With hybrid DFT (HSE06), we obtain for a regular Si-Si bond near the nitrided SiO₂/Si(001) interface (d = 1.2 Å into Si from interface 1, site coordinated by 1 N and 3 Si atoms) (remark: one site in one model) a shortest distance across the site, Si-Si (charge state 0) of 2.51 Å.